DFT results

formula & space group & system & method & direction-averaged hole mass m$_h$ (harmonic mean) [m0] & ΔE vs. the undeformed cell [meV per atom] & direction-averaged in-plane stress σ$_{ip}$ (positive for tension) [GPa] \\
\hline
Mg4ZnSeTe4 & Cm & +2.25% biaxial strain in the (001) plane & DFT-PBEsol & 0.394 & 4.776 & 1.103 \\